Relaxed structures from a DFT study of the recoil ejection of Mo from the surface of initially bare Mo(110), then modified (added S: 3.6 per nm²)

They can include metastable forms, forms that only their symmetry keeps from distorting, and reference structures, such as a clean host or a free molecule. Many lattices were held, and may come from another functional. Learned potentials proposed many of the starting structures, and made any amorphous part.

A slab (60 Mo and 3 S atoms), relaxed in r2SCAN with the first 24 atoms held:
63
Lattice="10.4275 0 0 -3.7918 8.0437 0 0 0 24.5" pbc="T T F"
Mo 1.422 0.67 2
Mo 6.636 0.67 2
Mo -0.948 2.011 2
Mo 4.266 2.011 2
Mo 1.896 3.352 2
Mo 7.11 3.352 2
Mo -0.474 4.692 2
Mo 4.74 4.692 2
Mo -2.844 6.033 2
Mo 2.37 6.033 2
Mo 0 7.373 2
Mo 5.214 7.373 2
Mo 0 0 4.223
Mo 5.214 0 4.223
Mo 2.844 1.341 4.223
Mo 8.058 1.341 4.223
Mo 0.474 2.681 4.223
Mo 5.688 2.681 4.223
Mo -1.896 4.022 4.223
Mo 3.318 4.022 4.223
Mo 0.948 5.363 4.223
Mo 6.162 5.363 4.223
Mo -1.422 6.703 4.223
Mo 3.792 6.703 4.223
Mo 6.638 0.662 6.434
Mo -0.95 2.019 6.434
Mo 1.899 3.343 6.434
Mo 4.738 4.701 6.434
Mo 7.586 6.025 6.434
Mo -0.002 7.382 6.434
Mo 1.419 0.669 6.465
Mo 4.269 2.013 6.465
Mo 7.107 3.35 6.465
Mo -0.471 4.694 6.465
Mo 2.368 6.031 6.465
Mo 5.217 7.375 6.465
Mo 5.688 2.68 8.62
Mo 0.949 5.361 8.62
Mo -3.791 8.043 8.62
Mo 2.844 1.341 8.674
Mo 8.059 1.34 8.722
Mo 0.475 2.68 8.725
Mo -1.896 4.022 8.675
Mo 3.319 4.021 8.723
Mo 6.162 5.362 8.725
Mo -1.421 6.703 8.722
Mo 3.792 6.704 8.674
Mo 1.423 8.043 8.725
Mo 1.342 0.633 10.828
Mo 6.63 0.687 10.848
Mo -0.94 1.994 10.845
Mo 4.348 2.046 10.828
Mo 7.029 3.314 10.828
Mo 1.89 3.368 10.849
Mo -0.391 4.727 10.828
Mo 4.747 4.675 10.846
Mo -2.85 6.049 10.849
Mo 2.29 5.995 10.828
Mo 0.007 7.357 10.845
Mo 5.297 7.408 10.828
S 2.836 1.359 12.525
S -1.91 4.051 12.526
S 3.772 6.745 12.526
